First-principles data

dissociative electron attachment to gas-phase GeH(OH)3 producing GeH(OH)2⁻ and OH by r2SCAN-D4//ωB97X-D3(BJ) (remark: not checked against measurements) → 0 K thermochemical limit for the reaction 2.50 eV
e + NiCl2(OH2) → Cl + NiCl(OH2)+ + 2e (dissociative ionization, gas phase) by CCSD(T)//ωB97X-D3(BJ) (remark: not checked against measurements) → 0 K thermochemical limit for the reaction 11.42 eV
the gas-phase dissociative electron attachment e⁻ + Ga(GeH3)Cl2 → GaCl2 + GeH3⁻ by ωB97M-V//ωB97X-D3(BJ) (remark: not checked against measurements) → 0 K thermochemical limit for the reaction 1.16 eV
the gas-phase dissociative electron attachment e⁻ + SiFCl2I → SiCl2I⁻ + F by PBE0-D3(BJ)//ωB97X-D3(BJ) (remark: not checked against measurements) → 0 K thermochemical limit for the reaction 3.23 eV
gas-phase ion-pair formation e⁻ + P(NMe2)2 → P(NMe2)⁺ + NMe2⁻ + e⁻ by CCSD(T)//ωB97X-D3(BJ) (remark: not checked against measurements) → 0 K thermochemical limit for the reaction 9.08 eV
the gas-phase dissociative electron attachment e⁻ + SnH2I2 → SnH2I + I⁻ by CCSD(T)//ωB97X-D3(BJ) (remark: not checked against measurements) → 0 K thermochemical limit for the reaction -0.32 eV
gas-phase ion-pair formation e⁻ + GeMe2(NH2) → GeMe2⁺ + NH2⁻ + e⁻ by PBE0-D3(BJ)//ωB97X-D3(BJ) (remark: not checked against measurements) → 0 K thermochemical limit for the reaction 9.76 eV
gas-phase ion-pair formation e⁻ + BHMeCl → BHCl⁺ + CH3⁻ + e⁻ by ωB97M-V//ωB97X-D3(BJ) (remark: not checked against measurements) → 0 K thermochemical limit for the reaction 11.97 eV
the gas-phase dissociative ionization e⁻ + SeO2Cl → SeO2 + Cl⁺ + 2 e⁻ by r2SCAN-D4//ωB97X-D3(BJ) (remark: not checked against measurements) → 0 K thermochemical limit for the reaction 13.97 eV
e + CHFClBr → F + CHClBr+ + 2e (dissociative ionization, gas phase) by CCSD(T)//ωB97X-D3(BJ) → 0 K thermochemical limit for the reaction 12.76 eV
dissociative ionization of gaseous CH2CHO by electron impact to give HCO + CH2⁺ + 2 e⁻, parent molecule: vinoxy radical by B2GP-PLYP-D3(BJ)//ωB97X-D3(BJ) (remark: not checked against measurements) → 0 K thermochemical limit for the reaction 14.38 eV
the gas-phase ion-pair formation e⁻ + Ru(CO)2(PH3) → Ru(CO)(PH3)⁻ + CO⁺ + e⁻ by CCSD(T)//ωB97X-D3(BJ) (remark: not checked against measurements) → 0 K thermochemical limit for the reaction 14.83 eV
electron-attachment-induced cleavage of vapor-phase CoCl2(C2H4) into neutral CoCl(C2H4) and the atomic chlorine anion by B2GP-PLYP-D3(BJ)//ωB97X-D3(BJ) (remark: not checked against measurements; spin-contaminated) → 0 K thermochemical limit for the reaction -0.51 eV
the gas-phase ion-pair formation e⁻ + ZrCl3(NH2) → ZrCl2(NH2)⁺ + Cl⁻ + e⁻ by CCSD(T)//ωB97X-D3(BJ) (remark: not checked against measurements) → 0 K thermochemical limit for the reaction 8.59 eV
the gas-phase dissociative ionization e⁻ + BMe(NMe2)2 → BMe(NMe2) + NMe2⁺ + 2 e⁻ by B2GP-PLYP-D3(BJ)//ωB97X-D3(BJ) (remark: not checked against measurements; a ground state's spin is unsure; the ion is taken intact, though it has a lower isomer) → 0 K thermochemical limit for the reaction 13.40 eV
gas-phase ion-pair formation e⁻ + ZrCl3(dmp) → ZrCl3⁻ + dmp⁺ (rearranged) + e⁻, dmp: 3-dimethylaminopropyl by PBE0-D3(BJ)//ωB97X-D3(BJ) (remark: not checked against measurements; a ground state's spin is unsure) → 0 K thermochemical limit for the reaction 7.39 eV
gas-phase negative ion formation via e⁻ + SeF3 → SeF2⁻ + F by B2GP-PLYP-D3(BJ)//ωB97X-D3(BJ) (remark: not checked against measurements) → 0 K thermochemical limit for the reaction 0.50 eV
gas-phase dissociative electron attachment e⁻ + ReO(OMe) → Re(OMe) + O⁻ by CCSD(T)//ωB97X-D3(BJ) (remark: not checked against measurements; some of this molecule's thresholds have a large triples correction) → 0 K thermochemical limit for the reaction 5.65 eV
gas-phase ion-pair process e⁻ + SiF2(NH2)2 → SiF2(NH2)⁺ + NH2⁻ + e⁻ by PBE0-D3(BJ)//ωB97X-D3(BJ) (remark: not checked against measurements) → 0 K thermochemical limit for the reaction 11.95 eV
the gas-phase ion-pair formation e⁻ + GeCl3(acac) → GeCl2(acac)⁺ + Cl⁻ + e⁻, acac: acetylacetonato by r2SCAN-D4//ωB97X-D3(BJ) (remark: not checked against measurements) → 0 K thermochemical limit for the reaction 5.83 eV
gas-phase dissociative ionization e⁻ + SbH2Et → SbH2⁺ + C2H5 + 2 e⁻ by CCSD(T)//ωB97X-D3(BJ) (remark: not checked against measurements) → 0 K thermochemical limit for the reaction 10.84 eV
gas-phase dissociative electron attachment e⁻ + TiCp(OMe)3 → Ti(OMe)3⁻ + Cp by B2GP-PLYP-D3(BJ)//ωB97X-D3(BJ) (remark: not checked against measurements) → 0 K thermochemical limit for the reaction 3.23 eV
the gas-phase dissociative ionization e⁻ + MgEtCl → MgEt + Cl⁺ + 2 e⁻ by CCSD(T)//ωB97X-D3(BJ) (remark: not checked against measurements) → 0 K thermochemical limit for the reaction 17.80 eV
gas-phase ion-pair formation e⁻ + Zr(NH2)(NMe2)2 → Zr(NMe2)2⁺ + NH2⁻ + e⁻ by B2GP-PLYP-D3(BJ)//ωB97X-D3(BJ) (remark: not checked against measurements) → 0 K thermochemical limit for the reaction 9.19 eV